DFT results

| compound | theory | adsorption energy E$_{ads}$ of O at 1/4 monolayer [eV] | change in work function at a coverage of 1/4 monolayer [eV] |
|---|---|---|---|
| oxygen adlayer on Hf(0001) | HSE06 (free layers: 2, k points: 12, layers: 4) | -6.23 | -0.41 |